DFT results

Sr2SH2 (I4/mmm) by PET-MAD-S 1.6+D3(BJ) (machine-learned potential) -> lowest q = 0 optical phonon frequency ν_opt (minus sign if imaginary) 103.8 cm⁻¹